Calculated properties

At the HSE level, the (100) surface of Ti5Cu (Cmmm) (6.0 Å film) shows a calculated band gap Eg of 0.00 eV. According to HISS, MgW2O6 (Pmn21) (remark: doubtful: the cell isn't fully relaxed) has a density of states within about 0.4 eV of the Fermi energy of 0.263 states/eV per atom.